DFT results

[r2SCAN+rVV10] ordered Bi2Se2.5S0.5 (space group P21/m, No. 11), (301) slab: surface energy = 0.32 J m⁻²
[r2SCAN+rVV10] oxygen difluoride (OF2) (space group Imm2, No. 44), (103) slab: surface energy = 0.10 J m⁻²